According to r2SCAN, Hf₂Mo in I4/mmm has a nearest-neighbour bond length d(Hf–Mo) of 2.84 Å.